Simulation summary

[rev-vdW-DF2] RhSi (space group Pnma), (111) surface plane, outer planes as cut: Si/Rh/Rh/Si at depths of 0.0/0.8/1.1/1.9 Å, axes: 5.6 × 3.1 × 6.4 Å (remark: not checked against measurements; the surface reconstructs far from this termination): electron work function = 4.95 eV
[B2GP-PLYP-D3(BJ)//ωB97X-D3(BJ)] dissociative electron capture by gaseous TiCl3Br to give TiCl3⁻ and atomic bromine (remark: not checked against measurements): thermochemical onset at 0 K = 1.42 eV